Be2Si2NAs3 (space group C2) was studied in GW (G0W0@r2SCAN), where its median energy of the optical transitions equals 5.434 eV.
Al substituting for Mg (Al_Mg) in La₄Mg₃ (space group No. 65) (site fraction 1/12) was studied in mBEEF, where its density of states within about 0.4 eV of the Fermi level equals 1.305 states/eV per atom.
Within r²SCAN, Mg substituting for Mo (Mg_Mo) in Al₅Mo (space group No. 167) (site fraction 1/8) is found to have a substitution energy of 2.75 eV.
a (112̄0)-oriented InNiRbCl₆ surface (space group No. 149) (d_slab = 6.3 Å) was studied in HSE, where its electron affinity equals 4.03 eV.
Within r²SCAN, HfNb2C3 (space group P-3m1) is found to have a lattice constant a of 3.208 Å, a lattice constant c of 7.831 Å, a density of 9.522 g/cm³, a mean distance to the nearest neighbour of 2.257 Å and a shortest distance between two atoms of 2.235 Å.
A neutral vacant Se site (Va_Se) (next to 1 Hf and 2 Zr) in ZrHf₃S₆Se₂ (space group No. 6) (24 atoms per supercell) was studied in r2SCAN+D3(BJ) (remark: doubtful: the moment doesn't fit the electron count, so bands are partly filled on this k-mesh), where its net spin moment of the cell equals 1.775 μB and its largest spin moment on one atom equals 0.283 μB.
a (1 1 0)-oriented AlNiCoNb surface (space group No. 216) (d_slab = 6.3 Å) was studied in r²SCAN, where its surface energy equals 2.22 J/m2.
Sb substituting for Si (Sb_Si) in Al₃FeSi₂ (space group No. 60) (site fraction 1/8) was studied in HSE, where its density of states within about 0.4 eV of the Fermi level equals 0.180 states/eV per atom.